Computed values

| compound | symmetry | case | functional | result |
|---|---|---|---|---|
| Zr$_{3}$Fe$_{4}$Sn$_{4}$ | #62 | u: 4.0, double counting: fixed, bands: r2scan, kelvin: 600 | r2SCAN+DMFT at 600 K with U = 4 eV and a fixed double counting | magnetic ions' share of the states at the poorer edge of the gap by DMFT, taken as 0 if there is no gap or a wide band sets it 0.00 % |
| α-Fe$_{6}$Ga$_{5}$ | - | - | r2SCAN+DMFT at 600 K with a fixed double counting, paramagnetic | paramagnet's gap by DMFT 0.0 eV; largest instantaneous local moment along one axis by DMFT 2.25 μB; paramagnet's largest lasting local moment along one axis by DMFT 1.69 μB |